Computed values

* tetragonal Na$_2$Ti$_2$Sb$_2$O (I4/mmm): DFT (r2SCAN) d$_{NN}$(Ti–O) 2.08 Å, d$_{NN}$(Ti–Sb) 2.89 Å, d$_{NN}$(Na–O) 2.99 Å
* tetragonal PdAu$_2$O$_4$ (P4/ncc): DFT (r2SCAN) d$_{NN}$(Pd–O) 1.99 Å, d$_{NN}$(Au–O) 2.02 Å
* tetragonal Sr$_2$Zn$_7$Ga (P$\bar{4}$m2): DFT (r2SCAN) distance between nearest zinc atoms 2.56 Å, d$_{NN}$(Zn–Ga) 2.58 Å, d$_{NN}$(Sr–Zn) 3.31 Å
* Bi2 Na1 S6 U1 (No. 146): r²SCAN+rVV10 d$_{NN}$(U–S) 2.62 Å, d$_{NN}$(Na–S) 2.76 Å, d$_{NN}$(Bi–S) 2.79 Å
* tetragonal La$_2$Pt$_4$Sn$_3$Sb (P$\bar{4}$m2): DFT (r2SCAN) d$_{NN}$(Pt–Sn) 2.62 Å, d$_{NN}$(Pt–Sb) 2.67 Å, d$_{NN}$(La–Pt) 3.43 Å
* chiolite (Na$_5$Al$_3$F$_{14}$): DFT (r2SCAN) d$_{NN}$(Al–F) 1.79 Å, d$_{NN}$(Na–F) 2.24 Å
* monoclinic Na$_3$Cr$_3$TaS$_8$ (C2/m): DFT (r2SCAN) d$_{NN}$(Cr–S) 2.40 Å, d$_{NN}$(Ta–S) 2.41 Å, d$_{NN}$(Na–S) 2.80 Å
* rhombohedral Sc$_3$Zr$_3$TaN$_8$ (R$\bar{3}$m): DFT (r2SCAN) d$_{NN}$(Ta–N) 2.10 Å, d$_{NN}$(Sc–N) 2.25 Å, d$_{NN}$(Zr–N) 2.25 Å
* tetragonal Ac$_3$O$_4$I (P4/mmm): DFT (r2SCAN) d$_{NN}$(Ac–O) 2.39 Å, d$_{NN}$(Ac–I) 3.91 Å
* triclinic Ca$_2$MnV$_2$O$_8$·2H$_2$O (P$\bar{1}$): r²SCAN+U d$_{NN}$(O–H) 0.98 Å, d$_{NN}$(V–O) 1.68 Å, d$_{NN}$(Mn–O) 2.10 Å, d$_{NN}$(Ca–O) 2.34 Å
* rhombohedral Li$_7$RhO$_6$ (R3): DFT (r2SCAN) d$_{NN}$(Li–O) 1.86 Å, d$_{NN}$(Rh–O) 1.96 Å
* monoclinic Cs$_2$PaI$_4$Br$_2$ (C2/m): r²SCAN+rVV10 d$_{NN}$(Pa–Br) 2.76 Å, d$_{NN}$(Pa–I) 3.04 Å, d$_{NN}$(Cs–Br) 3.72 Å
* tetragonal ScZr$_2$Sn (P4/mmm): DFT (r2SCAN) d$_{NN}$(Sc–Sn) 3.13 Å, distance between nearest zirconium atoms 3.13 Å
* tetragonal CsK$_2$Cu$_2$Cl$_7$ (I4/mmm): r²SCAN+rVV10 d$_{NN}$(Cu–Cl) 2.36 Å, d$_{NN}$(K–Cl) 3.08 Å, d$_{NN}$(Cs–Cl) 3.44 Å
* trigonal NaLiTeCl$_6$ (P$\bar{3}$1c): r²SCAN+rVV10 d$_{NN}$(Li–Cl) 2.54 Å, d$_{NN}$(Te–Cl) 2.55 Å, d$_{NN}$(Na–Cl) 2.79 Å
* orthorhombic Sr$_2$Pd$_3$Ga$_5$ (Ibam): DFT (r2SCAN) d$_{NN}$(Pd–Ga) 2.54 Å, d$_{NN}$(Sr–Ga) 3.24 Å
* Pd2S3 (Pmmn): r²SCAN+rVV10 distance between nearest sulfur atoms 2.08 Å, d$_{NN}$(Pd–S) 2.33 Å
* triclinic MnCl$_3$ (P$\bar{1}$): r²SCAN+U+rVV10 d$_{NN}$(Mn–Cl) 2.27 Å
* YHfPt4Si2 (Amm2): DFT (r2SCAN) d$_{NN}$(Pt–Si) 2.41 Å, d$_{NN}$(Hf–Si) 2.79 Å, d$_{NN}$(Y–Si) 2.80 Å
* orthorhombic Sc$_4$CoAs (Pnma): DFT (r2SCAN) d$_{NN}$(Sc–Co) 2.56 Å, d$_{NN}$(Sc–As) 2.78 Å
* Nd2W2O7(TeO3)2 (P-1): DFT (r2SCAN) d$_{NN}$(W–O) 1.75 Å, d$_{NN}$(Te–O) 1.85 Å, d$_{NN}$(Nd–O) 2.36 Å
* orthorhombic AuP$_2$ (Cmmm): DFT (r2SCAN) distance between nearest phosphorus atoms 2.19 Å, d$_{NN}$(Au–P) 2.47 Å
* Br2 I2 Pd1 Rb2 (No. 25): r²SCAN+rVV10 d$_{NN}$(Pd–Br) 2.50 Å, d$_{NN}$(Pd–I) 2.61 Å, d$_{NN}$(Rb–Br) 3.46 Å
* orthorhombic GdMn$_{12}$ (Imm2): DFT (r2SCAN) distance between nearest manganese atoms 2.51 Å, d$_{NN}$(Gd–Mn) 3.14 Å
* Ac1 O20 Pa9 (No. 2): DFT (r2SCAN) d$_{NN}$(Pa–O) 2.30 Å, d$_{NN}$(Ac–O) 2.53 Å
* Ba2Rh3IrGe4 (P-4m2): DFT (r2SCAN) d$_{NN}$(Rh–Ge) 2.43 Å, d$_{NN}$(Ir–Ge) 2.44 Å, d$_{NN}$(Ba–Ge) 3.46 Å
* sigma-phase Ta$_2$Al: DFT (r2SCAN) distance between nearest tantalum atoms 2.58 Å, distance between nearest aluminum atoms 2.68 Å
* orthorhombic RaPaO$_3$ (Pnma): DFT (r2SCAN) d$_{NN}$(Pa–O) 2.28 Å, d$_{NN}$(Ra–O) 2.81 Å
* monoclinic Gd$_3$Co$_2$Ge$_4$ (C2/m): DFT (r2SCAN) d$_{NN}$(Co–Ge) 2.35 Å, d$_{NN}$(Gd–Co) 2.92 Å, d$_{NN}$(Gd–Ge) 2.99 Å
* orthorhombic Y$_2$PtSn$_4$ (Amm2): DFT (r2SCAN) d$_{NN}$(Pt–Sn) 2.57 Å, distance between nearest tin atoms 2.85 Å, d$_{NN}$(Y–Sn) 3.18 Å, d$_{NN}$(Y–Pt) 3.29 Å
* orthorhombic Ti$_6$FeCo (Amm2): DFT (r2SCAN) d$_{NN}$(Ti–Co) 2.41 Å, d$_{NN}$(Ti–Fe) 2.42 Å
* monoclinic Y$_2$SnSi (P2$_1$/m): DFT (r2SCAN) d$_{NN}$(Sn–Si) 2.78 Å, d$_{NN}$(Y–Si) 2.97 Å